Ac₃BSe₆ (space group Cmc2₁), As dopant on a Se site (As_Se) by r2SCAN, against HSE06's band edges → donor depth below Ec 1.55 eV, dopant acceptor ionisation energy from the valence-band edge 0.94 eV, min(ET − EV, EC − ET) for the deepest defect level 0.94 eV
Cu₃HfLiTe₄ (space group P4̄3m), interstitial H atom (Hᵢ) by r2SCAN, against HSE06's band edges → donor depth below Ec 1.84 eV, acceptor transition level relative to the valence band maximum 0.96 eV, min(ET − EV, EC − ET) for the deepest defect level 0.96 eV
BeAl2O4 (space group Fd-3m), interstitial Ag by r2SCAN, against HSE06's band edges → donor depth below Ec 1.74 eV, acceptor transition level relative to the valence band maximum 7.56 eV, min(ET − EV, EC − ET) for the deepest defect level 1.74 eV
SrCa2O3 (space group Fddd), interstitial Ru by r2SCAN, against HSE06's band edges → donor depth below Ec 1.94 eV, acceptor transition level relative to the valence band maximum 3.96 eV, min(ET − EV, EC − ET) for the deepest defect level 2.04 eV
BeMgTe₂ (space group I4̄2d), Sb dopant on a Te site (Sb_Te) by r2SCAN+rVV10, against HSE06's band edges → donor depth below Ec 2.53 eV, acceptor transition level relative to the valence band maximum 0.97 eV, min(ET − EV, EC − ET) for the deepest defect level 0.97 eV, acceptor-related emission peak energy 1.57 eV, classical capture barrier height in the configuration coordinate diagram 1.99 eV
BeO (space group P42/mnm), interstitial Na by r2SCAN, against HSE06's band edges → donor depth below Ec 1.95 eV, min(ET − EV, EC − ET) for the deepest defect level 1.95 eV
LuSbBr3 (space group P-3), interstitial H by r2SCAN+rVV10, against HSE06's band edges → donor depth below Ec 1.36 eV, acceptor transition level relative to the valence band maximum 0.23 eV, min(ET − EV, EC − ET) for the deepest defect level 0.23 eV, formation energy of H_i⁺ at the VBM 1.38 eV
Bi₂MgO₆Ti (space group R3), interstitial Li atom (Liᵢ) by r2SCAN, against HSE06's band edges → donor depth below Ec 0.58 eV, acceptor transition level relative to the valence band maximum 3.43 eV, min(ET − EV, EC − ET) for the deepest defect level 0.58 eV
Ca2MgSnTe4 (space group R-3m), interstitial H by r2SCAN+rVV10, against HSE06's band edges → donor depth below Ec 1.40 eV, acceptor transition level relative to the valence band maximum 0.41 eV, min(ET − EV, EC − ET) for the deepest defect level 0.41 eV, formation energy of H_i⁺ at the VBM 1.61 eV
AgS₃Ta (space group Pnma), interstitial H atom (Hᵢ) by a hydrogen-like model (on r2SCAN's band mass) (remark: a hydrogen-like estimate) → donor depth below Ec 0.13 eV, min(ET − EV, EC − ET) for the deepest defect level 0.13 eV
CuIn5Te8 (space group P-42m), interstitial H by r2SCAN+rVV10, against HSE06's band edges → donor depth below Ec 0.22 eV, acceptor transition level relative to the valence band maximum 0.86 eV, min(ET − EV, EC − ET) for the deepest defect level 0.22 eV, formation energy of H_i⁺ at the VBM 0.77 eV
MgP₂Si (space group Pna2₁), interstitial H atom (Hᵢ) by r2SCAN+rVV10, against HSE06's band edges → donor depth below Ec 0.98 eV, acceptor transition level relative to the valence band maximum 1.55 eV, min(ET − EV, EC − ET) for the deepest defect level 0.98 eV, formation energy of H_i⁺ at the VBM 0.20 eV
Cu₃S₃Sc (space group R3̄), interstitial H atom (Hᵢ) by r2SCAN, against HSE06's band edges → donor depth below Ec 0.78 eV, acceptor transition level relative to the valence band maximum 1.17 eV, min(ET − EV, EC − ET) for the deepest defect level 0.78 eV, formation energy of H_i⁺ at the VBM 1.10 eV
Cd₅Cs₄MgTe₈ (space group I222), Na dopant on a Cd site (Na_Cd) by r2SCAN+rVV10, against HSE06's band edges → donor depth below Ec 2.05 eV, dopant acceptor ionisation energy from the valence-band edge 0.59 eV, min(ET − EV, EC − ET) for the deepest defect level 0.59 eV
Mg₃Se₂Te₄Zn₃ (space group P4̄m2), interstitial H atom (Hᵢ) by r2SCAN, against HSE06's band edges → donor depth below Ec 1.63 eV, acceptor transition level relative to the valence band maximum 0.69 eV, min(ET − EV, EC − ET) for the deepest defect level 0.69 eV, formation energy of H_i⁺ at the VBM 1.28 eV
Be₂MgS₃ (space group Cc), vanadium dopant on a Be site by r2SCAN, against HSE06's band edges → donor depth below Ec 1.93 eV, depth of the deepest vanadium defect level 1.93 eV, acceptor transition level relative to the valence band maximum 3.76 eV
cubic double perovskite Ba₂O₆ScTa, N dopant on an O site (N_O) by r2SCAN, against HSE06's band edges → donor depth below Ec 3.16 eV, acceptor transition level relative to the valence band maximum 1.84 eV, depth of the deepest nitrogen defect level 1.84 eV
Cu₂SiTe₄Zn (space group I4̄), interstitial H atom (Hᵢ) by r2SCAN, against HSE06's band edges → donor depth below Ec 0.86 eV, acceptor transition level relative to the valence band maximum 0.40 eV, min(ET − EV, EC − ET) for the deepest defect level 0.40 eV, formation energy of H_i⁺ at the VBM 1.44 eV
stannite-type Cu₂Se₄SnZn, interstitial H atom (Hᵢ) by a hydrogen-like model (on r2SCAN's band mass) (remark: a hydrogen-like estimate) → donor depth below Ec 0.01 eV, min(ET − EV, EC − ET) for the deepest defect level 0.01 eV
AlSiTe₃ (space group P3̄1m), interstitial H atom (Hᵢ) by r2SCAN+rVV10, against HSE06's band edges → donor depth below Ec 0.87 eV, acceptor transition level relative to the valence band maximum 0.82 eV, min(ET − EV, EC − ET) for the deepest defect level 0.82 eV, formation energy of H_i⁺ at the VBM 0.82 eV
Cu₂Se₄SiZn (space group P4̄2m), interstitial H atom (Hᵢ) by r2SCAN, against HSE06's band edges → donor depth below Ec 0.46 eV, acceptor transition level relative to the valence band maximum 0.71 eV, min(ET − EV, EC − ET) for the deepest defect level 0.46 eV, formation energy of H_i⁺ at the VBM 1.19 eV
BaClO₃ScSr (space group P4̄2₁m), La dopant on a Sr site (La_Sr) by r2SCAN, against HSE06's band edges → donor depth below Ec 0.62 eV, min(ET − EV, EC − ET) for the deepest defect level 0.62 eV
Be₃Te₄Zn (space group P4̄m2), interstitial H atom (Hᵢ) by r2SCAN, against HSE06's band edges → donor depth below Ec 1.85 eV, min(ET − EV, EC − ET) for the deepest defect level 0.80 eV, acceptor transition level relative to the valence band maximum 0.80 eV, formation energy of H_i⁺ at the VBM 1.44 eV
Be₃Te₅Zn₂ (space group P2₁), interstitial H atom (Hᵢ) by r2SCAN, against HSE06's band edges → donor depth below Ec 2.05 eV, min(ET − EV, EC − ET) for the deepest defect level 0.74 eV, acceptor transition level relative to the valence band maximum 0.74 eV, formation energy of H_i⁺ at the VBM 1.39 eV
FeH₁₄Si₁₅ (space group P1), Mn dopant on a Fe site (Mn_Fe) by r2SCAN, against HSE06's band edges → donor depth below Ec 1.89 eV, acceptor transition level relative to the valence band maximum 0.84 eV, min(ET − EV, EC − ET) for the deepest defect level 0.84 eV, acceptor-related emission peak energy 0.94 eV, classical capture barrier height in the configuration coordinate diagram 0.52 eV
B₃Be₂Cu₃Te₈ (space group P4̄), interstitial H atom (Hᵢ) by r2SCAN+rVV10, against HSE06's band edges → donor depth below Ec 1.66 eV, acceptor transition level relative to the valence band maximum 0.09 eV, min(ET − EV, EC − ET) for the deepest defect level 0.09 eV, formation energy of H_i⁺ at the VBM 1.73 eV
Br₂Pb (space group Pca2₁), Se dopant on a Br site (Se_Br) by r2SCAN, against HSE06's band edges → donor depth below Ec 2.35 eV, dopant acceptor ionisation energy from the valence-band edge 1.10 eV, min(ET − EV, EC − ET) for the deepest defect level 1.10 eV
AuTaO3 (space group C2/m), interstitial H by r2SCAN, against HSE06's band edges → donor depth below Ec 0.98 eV, acceptor transition level relative to the valence band maximum 1.64 eV, min(ET − EV, EC − ET) for the deepest defect level 0.98 eV, formation energy of H_i⁺ at the VBM -0.33 eV
Hf2N2S (space group P-3m1), interstitial H by r2SCAN+rVV10, against HSE06's band edges → donor depth below Ec 0.63 eV, acceptor transition level relative to the valence band maximum 1.14 eV, min(ET − EV, EC − ET) for the deepest defect level 0.63 eV, formation energy of H_i⁺ at the VBM 0.55 eV
O₄SSe₃Zr₄ (space group R3), N dopant on an O site (N_O) by r2SCAN, against HSE06's band edges → donor depth below Ec 2.44 eV, dopant acceptor ionisation energy from the valence-band edge 0.62 eV, min(ET − EV, EC − ET) for the deepest defect level 0.62 eV
chalcopyrite As₂BeGe, interstitial H atom (Hᵢ) by r2SCAN, against HSE06's band edges → donor depth below Ec 0.34 eV, acceptor transition level relative to the valence band maximum 0.95 eV, min(ET − EV, EC − ET) for the deepest defect level 0.34 eV, formation energy of H_i⁺ at the VBM 1.48 eV
RbCaAs (space group P4/nmm), Ge on As's site by r2SCAN+rVV10, against HSE06's band edges → donor depth below Ec 1.51 eV, acceptor transition level relative to the valence band maximum 1.32 eV, min(ET − EV, EC − ET) for the deepest defect level 0.79 eV